Simulation summary

According to RPBE, the (001) facet of Ta6Nb3Te2S3 in P21/m has an adsorption energy of intact H2O (RPBE) of -0.37 eV. At the HSE06 hybrid DFT level, BaPdS2 in Cmcm shows a calculated band-gap energy of 1.31 eV. At the r2SCAN meta-GGA level, Ho3Pd8Sb4 in Fm-3m shows an atomic volume of 19.0 Å³/atom. At the r2SCAN meta-GGA level, LiBC in P63/mmc shows an atomic volume of 7.6 Å³/atom. According to HSE06 hybrid DFT, Ba6SnNb4O18 in R-3m has a calculated smallest direct gap of 4.88 eV, a calculated Eg (with SOC) of 4.87 eV, a D_calc of 6.44 g/cc and an energy relative to competing phases of -5 meV atom⁻¹. According to r2SCAN meta-GGA, SrRh6As4 in P-6m2 has a total magnetic moment per atom of 0.00 μB/atom. According to DFT (PBEsol), La4PdCu3 in Pmm2 has a D_calc of 7.37 g/cc, an energy relative to competing phases of 17 meV atom⁻¹ and an electronic density of states at the Fermi level N(EF) of 0.96 per eV per atom. At the r2SCANh level, LiBa8Zn7As8F8 in I-4m2 shows a D_calc of 5.60 g/cc and an energy relative to competing phases of 10 meV atom⁻¹.